First-principles data

Calculations on Ca4ZnO5 (I4) with HSE06 hybrid DFT yield a calculated bandgap of 4.87 eV.
Calculations on the (212) surface of ScAgSn2 (P4/mmm) with r2SCAN meta-GGA yield a workfunction of 4.08 eV.
With HSE06 hybrid DFT, we obtain for HfTi2O6 (C2/m) a calculated direct gap Eg^dir of 4.90 eV.
With r2SCAN meta-GGA, we obtain for Y5Al2O2 (Imma) an atomic volume of 22.8 Å^3/atom.